DFT results

According to PBEsol, (Ca, Hf)-codoped w-AlN with Ca on 8.33% and Hf on 8.33% of cation sites ((0001) layer under equibiaxial strain of +2%, one Al40Ca4Hf4N48 special quasi-random cell, domain-wall-free polarity inversion through the h-BN-like layered structure) (remark: not checked against measurements) has a switching barrier E_b of 197.6 meV per formula unit, an energy of the switched state referenced to the as-built state, dopants staying on the same sites of 11.5 meV per formula unit and a spontaneous polarisation along c, taken as half the switched charge of 109.7 μC cm⁻².
According to HSE06-D3(BJ)//r2SCAN+rVV10, the etch step (*N)SiF3 + HF(g) + H2O(g) → *NH + H2O(g) + SiF4(g) (HF breaking the last Si-N back bond, with H2O as the proton's relay; once the site has reacted with 2 HF) on a-Si3N4 with 4.3 NH2/nm² and 4.3 NH/nm² (Si site, reactant r(Si-F) = 1.57, 1.58, 1.59 Å and r(Si-N) = 1.68 Å, rupture of the 1.68 Å bond, A_cell = 1.16 nm²) (remark: its edge-sharing tetrahedra may be unusually reactive; one patch of a glass that a learned potential made; one site of one small amorphous model; the reference surface relaxed to a lower form; the surface is metastable, as it has a lower form) has a computed thin-slab E_gap incl. surface states after reaction and desorption of any volatile product of 4.64 eV, an E_HOMO − E_vac of the slab (after the step, any gaseous product desorbed) of -5.45 eV and a vacuum-aligned lowest unoccupied level of the product slab, free of gaseous products of -0.80 eV.
According to r2SCAN on HSE06 geometries, the Sc_{Si}-F_{C} associate in 4H-SiC in P63mc (4H polytype, charge +1, spin 1/2, on the hexagonal site of C and the quasi-cubic site of Si, about Cs symmetry, nucleus: Si with 4 C at 1.87 to 1.90 Å, 2.92 Å from the atom with the most spin, mean of 2 alike) (remark: the isotropic part lacks core polarization) has a Si-29 contact hyperfine constant of -30.3 MHz and an anisotropic ²⁹Si hyperfine constant b (A∥ = a + 2b) of -2.21 MHz.
According to r2SCAN, an O atom (bonded to 4 Zn; 3.81 Å from the defect) at interstitial H (charge -1; as a hydroxyl; nearest metals Zn at 2.3 Å, Zn at 2.3 Å, Zn at 2.6 Å, In at 2.6 Å and In at 2.6 Å) in a-InZnO (In:Zn = 1:5) (remark: not checked against measurements; a learned potential made the glass; metals trap two of the electrons, and in HSE06 such forms are almost never as stable as charge +1; without the cell's charged background, about 0.2 eV higher per unit of positive charge; with the core hole its sign may differ) has an initial-state chemical shift of the O 1s binding energy from its mean in the defect-free film of 0.00 eV and an initial-state O 1s core-level shift (CLS) from the same atom's binding energy in the pristine structure of 0.36 eV.